Computed values

sodium beryllium fluoride (NaBeF3) (C2221) by r2SCAN+rVV10 → volume 10.5 Å³/atom
orthorhombic Ca2Si by HSE06 → calculated least direct gap 0.67 eV; vs experiment: band gap = 0.9 eV (298 K, from conductivity slope or optical absorption edge, not stated which)